Formula, Symmetry, Case, Method, Result
Sc2Sr2O5, C2/m, Ge-on-Sc substitution, "the study of a defect (r²SCAN, against HSE06's band edges)", "E_form (mid-gap Fermi level, growth conditions favoring the defect) 0.63 eV"
LaZn2Al2, I4/mmm, (103) surface, r²SCAN, work function 3.96 eV
Sn3In3RhNi5 (100) surface, Pmm2, -, "BEEF-vdW, on RPBE's structures", BEEF-vdW hydrogen adsorption energy E_ads -0.51 eV; BEEF-vdW sulfur adsorption energy E_ads -1.40 eV; E_ads(H) − E_ads(S) (BEEF-vdW) 0.89 eV
Zn2CuGd, Pnma, -, r²SCAN+rVV10, rigidity modulus 30 GPa; Young's modulus of elasticity 82 GPa